DFT results

* MgGaSn2 [P4/mmm], 119Sn Mössbauer spectrum: DFT-r2SCAN isomer shift (IS) at the Sn site relative to CaSnO3 or SnO2 2.63 mm/s, Mössbauer quadrupole splitting of tin -0.75 mm/s, principal EFG component V_zz at the Sn site 8.88 ×10²¹ V/m², quadrupole asymmetry parameter for tin 0.28
* Y2Au5Zn3 [Cmc21]: DFT-r2SCAN DOS at the Fermi level 0.42 per eV per atom
* potassium silver telluride K2Ag2Te3 [#63]: r2SCAN+rVV10 DOS at the Fermi level 0.075 per eV per atom
* Ca-Mg-Bi compound CaMgBi2 [#129]: r2SCAN+rVV10 Bader partial charge averaged over Ca sites 1.40 e, Bader partial charge averaged over Mg sites 1.49 e, Bader partial charge averaged over Bi sites -1.45 e
* Mn-Cu-Al compound MnCuAl2 [#123]: DFT-r2SCAN saturation magnetization 0.62 T, spin polarization ratio at the Fermi level -24 %
* PaCBr [#12]: r2SCAN+rVV10 formation energy -1.1 eV per atom
* ytterbium platinum silicide YbPtSi [#62]: DFT-r2SCAN CIELAB lightness 74, CIELAB a* -2, CIELAB yellow-blue coordinate b* 5, CIELAB chroma C* 5
* C30H26Co3O16 [P-1]: r2SCAN+rVV10 Bader partial charge averaged over Co sites 1.44 e, Bader partial charge averaged over H sites 0.29 e, Bader partial charge averaged over C sites 0.27 e, Bader partial charge averaged over O sites -1.24 e
* HgPuH2Cl8 [#2]: r2SCAN+rVV10 μ_Pu 3.85 Bohr magnetons
* U-Ga compound UGa2 [#191]: DFT-r2SCAN unscreened plasma frequency 2.11 eV, r.m.s. Fermi speed 2.22 ×10⁵ m/s, product of resistivity and mean free path 30.1 ×10⁻¹⁶ Ω m², minimum plasma energy ħω_p 1.99 eV, plasma frequency along the direction where it is highest 2.16 eV, resistivity–mean free path product along the best axis 27.8 ×10⁻¹⁶ Ω m²
* CrTaSe4 [P2/m]: r2SCAN+rVV10 (remark: metallic, and in good metals electrons carry most of the heat) B/G 1.79, longitudinal sound velocity v_L 2.97 km s⁻¹, shear sound velocity 1.68 km s⁻¹, average sound velocity 1.86 km s⁻¹, θ_D 196 K, minimum lattice thermal conductivity κ_min 0.44 W/(m K)
* MnTiSb2O8 [Cmmm]: r2SCAN+U Bader partial charge averaged over Mn sites 1.61 e, Bader partial charge averaged over Ti sites 2.43 e, Bader partial charge averaged over Sb sites 3.07 e, Bader partial charge averaged over O sites -1.27 e